DFT results

formula & case & theory & remark & segregation energy from the same sort of site in bulk CoSi2 (negative if bound) (most stable site) [eV] \\
\hline
P replacing Si at the Σ = 9 (221)[1-10] symmetrical tilt grain boundary in C1 (fluorite) CoSi2 & solute coverage 0.79 atoms/nm² & RPBE & not checked against measurements & -0.34 \\